When Kr (P63/mmc) is calculated with r2SCAN+D3(BJ), the harmonic average of the effective mass of holes over crystal directions is 2.256 mₑ, the modulus of rigidity (Hill average) is 1.90 GPa, the E_VRH is 4.75 GPa, the stiffness matrix element C11 is 5.89 GPa and the stiffness matrix element C12 is 2.21 GPa.
We ran PBEsol on KNaPH (P3m1) (+1.5% uniaxial strain along [11-20]) and found that its harmonic average of the effective mass of holes over crystal directions is 1.022 mₑ, its strain energy per atom is 0.451 meV atom⁻¹ and its uniaxial tensile stress (negative in compression) is 0.583 GPa.
We ran r²SCAN on Cu2InAlO4 (P2/m) (+0.5% biaxial strain in the (100) plane) (remark: doubtful) and found that its harmonic average of the effective mass of holes over crystal directions is 1.191 mₑ.
We ran r²SCAN on cubic ordered Cs3Ta0.5Nb0.5Se4 (#215) and found that its harmonic average of the effective mass of holes over crystal directions is 1.685 mₑ and its median optical excitation energy is 5.846 eV.
When monoclinic Si2H2Cl4 (#14) is calculated with LDA (remark: doubtful), the harmonic average of the effective mass of holes over crystal directions is 2.158 mₑ.
When tetragonal Sr4Sb2S (#139) is calculated with PBEsol, the harmonic average of the effective mass of holes over crystal directions is 0.282 mₑ.
We ran r2SCAN+rVV10 on orthorhombic CS2 (#62) and found that its harmonic average of the effective mass of holes over crystal directions is 2.221 mₑ.
When rhombohedral MgPb4S2Se3 (#160) is calculated with r²SCAN, the harmonic average of the effective mass of holes over crystal directions is 0.831 mₑ.
When monoclinic TlZn2I5 (#5) is calculated with AM05 (remark: doubtful), the harmonic average of the effective mass of holes over crystal directions is 1.240 mₑ.
We ran r²SCAN on trigonal Ca2MnS3 (#164) (on the lattice of Ca2MgS3) and found that its harmonic average of the effective mass of holes over crystal directions is 0.590 mₑ, its modulus of rigidity (Hill average) is 39.70 GPa, its E_VRH is 99.76 GPa, its stiffness matrix element C11 is 119.3 GPa, its stiffness matrix element C12 is 44.84 GPa and its stiffness matrix element C13 is 41.62 GPa.
We ran LDA on rhombohedral Sr2TiPbO6 (#148) (remark: doubtful) and found that its harmonic average of the effective mass of holes over crystal directions is 1.092 mₑ.
When monoclinic SBr3 (#8) is calculated with HSE06+D3 (remark: doubtful), the harmonic average of the effective mass of holes over crystal directions is 4.067 mₑ.
We ran r2SCAN+D3(BJ) on trigonal Ga3Se2S (#156) and found that its harmonic average of the effective mass of holes over crystal directions is 0.364 mₑ, its modulus of rigidity (Hill average) is 20.34 GPa, its E_VRH is 51.41 GPa, its stiffness matrix element C11 is 108.3 GPa and its stiffness matrix element C12 is 29.28 GPa.
When monoclinic Na2BiFeO4 (#10) (on the lattice of Na2TlFeO4) is calculated with r²SCAN (remark: doubtful), the harmonic average of the effective mass of holes over crystal directions is 0.820 mₑ.
When rhombohedral Cd6S5Te (#146) is calculated with PBEsol, the harmonic average of the effective mass of holes over crystal directions is 0.308 mₑ.
When As2S3 (P-1) (+1% uniaxial strain along [010]) is calculated with rev-vdW-DF2, the harmonic average of the effective mass of holes over crystal directions is 1.308 mₑ, the strain energy per atom is 0.115 meV atom⁻¹ and the uniaxial tensile stress (negative in compression) is 0.111 GPa.
When Ge3Cl4Br2 (P-3m1) (on the lattice of Sn3Cl4Br2) is calculated with rev-vdW-DF2, the harmonic average of the effective mass of holes over crystal directions is 1.877 mₑ.
We ran LDA on triclinic C18H12N2O2 (#2) and found that its harmonic average of the effective mass of holes over crystal directions is 2.964 mₑ.
When rhombohedral Bi2S2Se (#166) is calculated with rMS-RPBEl, the harmonic average of the effective mass of holes over crystal directions is 0.413 mₑ.
When trigonal Mg3Cd2HgSe6 (#156) (at 2 GPa) is calculated with SCAN, the harmonic average of the effective mass of holes over crystal directions is 0.353 mₑ.
When CO2 (Pa-3) (at 2 GPa) is calculated with PBEsol (remark: doubtful), the harmonic average of the effective mass of holes over crystal directions is 4.090 mₑ.
We ran LDA+U on trigonal BaAl2Zr2O8 (#147) and found that its harmonic average of the effective mass of holes over crystal directions is 4.517 mₑ.
We ran rev-vdW-DF2 on monoclinic Bi7SbSe12 (#6) (remark: doubtful) and found that its harmonic average of the effective mass of holes over crystal directions is 1.416 mₑ.
When tetragonal AlGeTaO6 (#102) (+3% uniaxial strain along [001]) is calculated with PBEsol, the harmonic average of the effective mass of holes over crystal directions is 1.569 mₑ, the strain energy per atom is 10.53 meV atom⁻¹ and the uniaxial tensile stress (negative in compression) is 11.26 GPa.